DFT results

Crystal & System & Theory & Remark & Result \\
\hline
amorphous Si3N4 with 4.3 NH2 and 4.3 NH per nm² & reaction NH2* + H2S → SH* + NH3 (surface group's replacement), 1.16 nm² supercell & RPBE//r²SCAN+rVV10 & not checked against measurements; a higher saddle may lie on the way; its edge-sharing tetrahedra may be unusually reactive; one patch of a glass that a learned potential made & activation barrier (from the adsorbed state) 0.99 eV; transition-state energy (relative to the separated reactants) 0.98 eV \\
a-SiO₂ slab with a surface OH concentration of 4.1 per nm² & reaction (O)2GaMe* + H2O → (O)2Ga(OH)* + CH4 (co-reactant's ligand exchange; following O-H* + GaMe3 → O-GaMe2* + CH4 and then O-H* + O-GaMe2* → (O)2GaMe* + CH4; the grafted Ga is bonded to two O of the surface), 1.45 nm² supercell & HSE06-D3(BJ)//r²SCAN+rVV10 with a ωB97M-V cluster correction & r2SCAN+rVV10 missed its lab check on barriers; one patch of a glass that a learned potential made & activation barrier (from the adsorbed state) 1.90 eV; transition-state energy (relative to the separated reactants) 0.88 eV; reverse barrier (from the adsorbed products) 1.55 eV \\
hydroxyl-covered α-Al₂O₃(0001) surface bearing 15.3 bridging OH groups nm⁻² & reaction O-H* + VOCl3 → O-VOCl2* + HCl (first ligand exchange), 1.37 nm² surface cell & r²SCAN+rVV10 & this method missed its lab check on barriers; a higher saddle may lie on the way; the saddle covers only a later part of the step & activation barrier (from the start of the path) 0.29 eV; transition-state energy (relative to the separated reactants) -0.69 eV \\
chlorine-passivated germanium (110) surface & reaction SiH4(g) + Cl* → SiH3* + HCl(g) (exchange with a surface group; the two bonds swap partners) at a surface Ge atom, 1.36 nm² surface cell & ωB97M-V//r²SCAN+rVV10 & not checked against measurements; includes the strain of a crowded layer & activation barrier (from the adsorbed state) 2.82 eV; transition-state energy (relative to the separated reactants) 2.62 eV; overall barrier (largest rise from any state to a later one, desorption included) 2.82 eV \\
hydroxylated monoclinic HfO₂(1̄11) surface with terminal and bridging OH densities of 2.3 and 2.3 nm⁻², respectively & reaction O-Sn(NMe2)3* + H2O → O-Sn(NMe2)2(OH)* + HNMe2 (co-reactant's ligand exchange; following O-H* + Sn(NMe2)4 → O-Sn(NMe2)3* + HNMe2; the grafted Sn is bonded to two O of the surface), 1.31 nm² surface cell & ωB97M-V//r²SCAN+rVV10 & r2SCAN+rVV10 missed its lab check on barriers; a higher saddle may lie on the way; the barrier may be largely the molecule's release from another site & activation barrier (from the adsorbed state) 1.33 eV; transition-state energy (relative to the separated reactants) -0.02 eV; reverse barrier (from the adsorbed products) 0.75 eV \\
otherwise H-covered Ge(001)-2×1 & reaction SiH3CH3(g) → SiH2CH3* + H* (dissociative adsorption; SiH2CH3 goes to the Ge atom and H to the Sn atom) at the two atoms of one dimer (bare Ge and bare Sn), 2.56 nm² cell & r²SCAN+rVV10 & this method missed its lab check on barriers & activation barrier (from the adsorbed state) 0.97 eV; transition-state energy (relative to the separated reactants) 0.46 eV; reverse barrier 1.87 eV; overall barrier (largest rise from any state to a later one) 0.97 eV \\
GaAs(100)-(2×2), ending in As dimers with one H each & etch step *Ga + *AsH + HF(g) + NH3(g) → *Ga-F + *AsH-H + NH3(g) (HF splitting its H-F bond over Ga and AsH, with NH3 as the proton's relay), 1.28 nm² cell & RPBE//r²SCAN+rVV10 & not checked against measurements; a higher saddle may lie on the way; a lower path may exist; the saddle covers only a later part of the step & activation barrier (from the adsorbed state) 0.84 eV; transition-state energy (relative to the separated reactants) 0.52 eV \\
unpassivated TiN(100) surface & reaction W(NtBu)2(NMe2)2 → W(NtBu)2(NMe2)* + NMe2* (dissociative adsorption), 1.16 nm² surface cell & r²SCAN+rVV10 & this method missed its lab check on barriers; a lower path may exist; crowded by its periodic images & activation barrier (from the adsorbed state) 1.09 eV; transition-state energy (relative to the separated reactants) -2.24 eV; reverse barrier 0.34 eV; overall barrier (largest rise from any state to a later one) 1.09 eV \\
bare NiO(100) & etch step COF2(g) → COF (on 1 Ni and 1 O) + F (on 2 Ni), with the surface's Ni-O parted (COF2 breaking its C-F bond), 1.38 nm² cell & ωB97M-V//r²SCAN+rVV10 & not checked against measurements; a higher saddle may lie on the way; a lower path may exist; no Hubbard U; the path starts from an adduct; the saddle covers only a later part of the step; the saddle covers only part of the step; the saddle may be that of another motion & activation barrier (from the adsorbed state) 0.75 eV; transition-state energy (relative to the separated reactants) -0.31 eV; reverse barrier 0.01 eV \\
Si(111):H (1 H per top Si) & etch step (*Si)SiI3 + HI(g) → *SiH + SiI4(g) (HI breaking the last Si-Si back bond; once the site has reacted with 2 HI), 1.15 nm² surface cell & HSE06-D3(BJ)//r²SCAN+rVV10 with a ωB97M-V cluster correction & r2SCAN+rVV10 missed its lab check on barriers; a lower path may exist; other bonds change too & activation barrier (from the adsorbed state) 1.92 eV; transition-state energy (relative to the separated reactants) 1.63 eV; overall barrier (largest rise from any state to a later one, desorption included) 1.92 eV \\
Co(0001) surface, no adsorbates or surface termination groups & reaction NMe2* → NMe* + CH3* (ligand's decomposition on a metal; following HNMe2 → NMe2* + H), 0.84 nm² surface cell & r²SCAN+rVV10 & not checked against measurements & activation barrier 1.40 eV; reverse barrier 1.80 eV \\